First-principles data

We ran DFT (r2SCAN) on PdAu8Al6 [R-3] and found that its ρλ along the worst axis is 14.9 ×10⁻¹⁶ Ω m².
We ran DFT (r2SCAN) on Ti4GaC2Bi [P-6m2, hexagonal] and found that its ρλ along the worst axis is 74.2 ×10⁻¹⁶ Ω m².
When Au4In [P2_1/c, monoclinic] is calculated with DFT (r2SCAN), the ρλ along the worst axis is 19.4 ×10⁻¹⁶ Ω m².
We ran DFT (r2SCAN) on ScZrNiRu [Pmmm, orthorhombic] and found that its ρλ along the worst axis is 11.5 ×10⁻¹⁶ Ω m².
We ran DFT (r2SCAN) on Zr3N2 [Immm] and found that its ρλ along the worst axis is 22.6 ×10⁻¹⁶ Ω m².
We ran DFT (r2SCAN) on MgTaIr2 [Pmmm] and found that its ρλ along the worst axis is 59.0 ×10⁻¹⁶ Ω m².
We ran DFT (r2SCAN) on CaMg3Ir [P2_1/m, monoclinic] and found that its ρλ along the worst axis is 24.4 ×10⁻¹⁶ Ω m².
When Mg2IrGa3 [R-3m, rhombohedral] is calculated with DFT (r2SCAN), the ρλ along the worst axis is 14.3 ×10⁻¹⁶ Ω m².
We ran DFT (r2SCAN) on VRh6Ga [P4/mmm] and found that its ρλ along the worst axis is 14.0 ×10⁻¹⁶ Ω m².
We ran DFT (r2SCAN) on CaCoC [P-1, triclinic] and found that its ρλ along the worst axis is 75.0 ×10⁻¹⁶ Ω m² and its transport spin polarization is 27 %.
We ran DFT (r2SCAN) on SrMg8Pd4 [I4/mmm, tetragonal] and found that its ρλ along the worst axis is 20.9 ×10⁻¹⁶ Ω m².
We ran DFT (r2SCAN) on Y2NiPt3Al2 [P3m1, trigonal] and found that its ρλ along the worst axis is 19.9 ×10⁻¹⁶ Ω m².
We ran DFT (r2SCAN) on PtAu3 [R-3m, rhombohedral] and found that its ρλ along the worst axis is 12.1 ×10⁻¹⁶ Ω m².
We ran DFT (r2SCAN) on Pr5Si4 [P41212] and found that its ρλ along the worst axis is 53.4 ×10⁻¹⁶ Ω m² and its transport spin polarization is 38 %.
We ran DFT (r2SCAN) on In3SnO6 [R-3] and found that its ρλ along the worst axis is 36.1 ×10⁻¹⁶ Ω m².
We ran DFT (r2SCAN) on Ni2Pt6Sn [C2/m, monoclinic] and found that its ρλ along the worst axis is 30.6 ×10⁻¹⁶ Ω m².